Computed values

1. Ag2AlGaSe2Te2 (space group C2): r²SCAN (remark: doubtful: it includes the strain energy of another functional's geometry) AgAlSeTe–AgGaSeTe mixing energy (I212121 endmembers as reference) 0.944 meV/atom